Calculated properties

* Ge1 N2 O1 Si1 in Cm, #8, (100) biaxial strain, ε = -2.25%: HSE06 computed energy band gap 5.54 eV